V2Fe3Al (space group P4/mmm); PBEsol; lowest optical phonon at the zone centre (negative if imaginary) 147.9 cm⁻¹
Ta$_{2}$S (space group #129), 2D form, 2 layers; HSE06+D3(BJ); work function 3.79 eV
CsLi$_{2}$BiBr$_{6}$ (space group #148), Ni substituting for Li (Ni$_{Li}$), 1 in 6; HSE06 (remark: doubtful: it includes the strain energy of another functional's geometry); substitution energy 2.70 eV
Sc$_{2}$TaB$_{2}$ (space group #15); r2SCAN; density of states within about 0.4 eV of the Fermi level 0.686 states/eV per atom; shear modulus (Hill average) 57.12 GPa; Young's modulus (Hill average) 144.5 GPa; Poisson's ratio (Hill average) 0.265; longitudinal speed of sound in a polycrystal 5.479 km/s; transverse speed of sound in a polycrystal 3.099 km/s
Y$_{5}$ScN$_{6}$ (space group #12), (010) slab, 15.3 Å film; HSE06; ionization potential 2.91 eV
Cs2TlMnCl6 (space group Fm-3m), neutral Tl-on-Cs antisite, 40-atom cell; r2SCAN; mean outward shift of the defect site's first shell of neighbours -0.052 Å; largest shift of a host atom 0.054 Å
HfTi2RuO8 (space group Pmmm); PBEsol (remark: not the ground state); density of states within about 0.4 eV of the Fermi level 0.270 states/eV per atom; spin polarisation near the Fermi level -60.19 %; largest spin moment on one atom 1.160 μB
CsKPdH$_{6}$ (space group #216); WC; volume 17.4 Å³ per atom